First-principles data

amorphous InGaZnO4 (cooled at 3 K/ps), O atom (bonded to 1 Ga and 2 Zn; to 1 In, 1 Ga and 2 Zn without the defect; 2.79 Å from the defect) at interstitial H (charge -1; as H on metal; nearest metals Ga at 1.6 Å, Zn at 2.0 Å, Ga at 2.7 Å, Ga at 2.8 Å and Zn at 3.0 Å)
functional: r²SCAN
remark: not checked against measurements; a learned potential made the glass; usually not the lowest form at this charge; without the cell's charged background, about 0.2 eV higher per unit of positive charge; with the core hole its sign may differ
initial-state ΔBE(O 1s) vs. the O mean in the defect-free film: 0.41 eV
defect-induced initial-state shift in the O 1s binding energy of the same atom: -0.22 eV